Calculated properties

HSE06 run on Sc3C2F (P-3m1), (11-20) surface, 8.3 Å film finished: electron affinity = 2.44 eV
PBE run on ilmenite sodium metaniobate finished: bulk modulus = 77 GPa [experiment: NaNbO3 (Pbcm): bulk modulus 157.5 GPa (298 K)]
LDA run on TaNb3As4P4 (Cm) (remark: doubtful: it includes the strain energy of another functional's geometry) finished: energy of formation = -0.67 eV per atom
PBEsol run on Ti8Si7Ge (C2/m), Sn substituting for Si (site 2 of 5), 1 in 14 finished: substitution energy = 1.05 eV
PET-OMat-S (machine-learned potential) run on FeNiSi4 (R-3m, #166) finished: elastic constant C44 = 40.23 GPa, Poisson's ratio (Hill average) = 0.363, longitudinal speed of sound in a polycrystal = 6.492 km/s, transverse speed of sound in a polycrystal = 3.011 km/s, elastic Debye temperature = 428.7 K
HSE06 run on 2H-tungsten(IV) selenide finished: calculated widest gap near the Fermi level = 1.532 eV, calculated gap between filled and empty levels = 1.532 eV [experiment: band gap 1.2 eV (layer-type)]
Stillinger-Weber (force field) run on HgZnSSe (P3m1) finished: bulk modulus = 71 GPa
PBE run on Y2TeO6 (R-3), neutral Te interstitial, 36-atom cell finished: calculated widest gap near the Fermi level = 1.354 eV, calculated gap between filled and empty levels = 1.354 eV
r2SCAN run on LiPd2Sb(110) (Fm-3m, #225), t_film = 6.8 Å finished: density of states within about 0.2 eV of the Fermi level = 0.336 states/eV per atom
PBE run on rhombohedral BiFeO3 (R3c), neutral F interstitial, 30-atom cell finished: net spin moment of the cell = 0.997 μB, largest spin moment on one atom = 3.747 μB
AM05 run on K8TiPbO8 (P1, #1) finished: energy of mixing from K4PbO4 and K4TiO4 in the P-1 structure = 5.055 meV/atom
PBEsol run on WMo (Pmm2), Zr substituting for W (site 3 of 4), 1 in 16 finished: lattice constant a = 4.452 Å, lattice constant b = 4.458 Å, lattice constant c = 6.302 Å, mean distance from the doped site to its 8 nearest neighbours = 2.770 Å, change in volume per atom = 0.742 %
HSE06@PBE run on AlB2N3 (P3m1), (11-20) surface, 8.2 Å film finished: calculated band gap = 3.65 eV
PET-OMat-S (machine-learned potential) run on CsTlP2S6(100) (Imm2, #44), t_film = 10.6 Å finished: surface energy = 0.06 J/m²
PET-OMat-S (machine-learned potential) run on RuPt(11-20) (P-6m2, #187), t_film = 8.2 Å finished: surface energy = 2.32 J/m²
rev-vdW-DF2 run on Ge2TeSe (Pmc21) finished: energy of formation = -0.14 eV per atom
MACE-MPA-0+D3(BJ) (machine-learned potential) run on Bi2Sb2STe5 (Pm, #6), two-dimensional (2D) nanosheet, layer count 3 finished: cleavage energy = 0.42 J/m²
LDA run on InGa3Te2S2 (P3m1) finished: calculated gap between filled and empty levels = 0.198 eV
PBE run on α-quartz silicon(IV) oxide, antimony at the silicon position (Sb_{Si}), sublattice concentration 1/9 (remark: doubtful) finished: substitution energy = 6.04 eV
r2SCAN+rVV10 run on carborundum(10-10) (P63/mmc, #194), t_film = 5.0 Å finished: calculated smallest direct gap = 0.579 eV [experiment: bulk SiC (3C, F-43m): smallest direct gap 6.0 eV (298 K)]
LDA run on Al2NP (P3m1), (11-20) surface, 5.2 Å film finished: surface energy = 0.89 J/m²
LDA run on fcc cobalt metal finished: lattice constant a = 3.427 Å [experiment: a = 3.545 Å (fcc, bulk)]
HSE03 run on Pb2SnS2Te(11-20) (P3m1, #156), t_film = 4.3 Å finished: calculated band gap = 1.76 eV
r2SCAN run on InGaAlAs3 (Pmm2, #25), neutral antisite gallium on the indium sublattice (Ga_{In}) (site 2 of 2), 24-atom simulation cell finished: calculated widest gap near the Fermi level = 1.025 eV, calculated gap between filled and empty levels = 1.025 eV